Simulation summary

crystal  space group  system  functional  remark  result
α-NaFeO2-type HfN₂Sr  #166  Vac_Sr center  r²SCAN with HSE06 band edges  further charges may be stable  no. of unpaired e⁻ (charge +4) 0.00; no. of unpaired e⁻ (charge +2) 2; no. of unpaired e⁻ (charge -2) 0.00
zinc dibromide  #142  O_Br center, site 16d at 0 0.25 0.0  r²SCAN+rVV10 with HSE06 band edges  -  no. of unpaired e⁻ (charge +1) 0.00
orthorhombic La₂O₅Ti  -  Nb_Ti center  r²SCAN with HSE06 band edges  -  no. of unpaired e⁻ (charge -1) 2
barium dititanate  #62  Vac_Ti center, site 4c at 0.15 0.25 0.59  r²SCAN with HSE06 band edges  -  no. of unpaired e⁻ (charge +4) 2
As₄FeSi₄  #1  Sn_As center, site 1a at 0.33 0.23 0.77  r²SCAN with HSE06 band edges  -  no. of unpaired e⁻ (charge +1) 2
O₈Ti₃Zn₂  #212  Vac_Ti center  r²SCAN with HSE06 band edges  -  no. of unpaired e⁻ (charge +2) 2
alpha-B  R-3m  interstitial B  r²SCAN with HSE06 band edges  further charges may be stable  no. of unpaired e⁻ (charge 0) 1; no. of unpaired e⁻ (charge -1) 0.00
B₆F₂O₁₁Sr₃  #4  O_F center, site 2a at 0.34 0.44 0.9  r²SCAN with HSE06 band edges  -  no. of unpaired e⁻ (charge +2) 1
brannerite-type ZnV2O6  C2/m  Si on V's site  r²SCAN with HSE06 band edges  -  no. of unpaired e⁻ (charge +1) 0.00
beta-MgMoO4  C2/m  interstitial Mg  r²SCAN with HSE06 band edges  further charges may be stable  no. of unpaired e⁻ (charge 0) 2
double perovskite strontium yttrium tantalate  -  Vac_Y center  r²SCAN with HSE06 band edges  -  no. of unpaired e⁻ (charge 0) 1; no. of unpaired e⁻ (charge -1) 0.00
Hg₂P₂O₇·2H₂O  #2  Hᵢ center  r²SCAN with HSE06 band edges  -  no. of unpaired e⁻ (charge +1) 0.00; no. of unpaired e⁻ (charge 0) 1; no. of unpaired e⁻ (charge -1) 0.00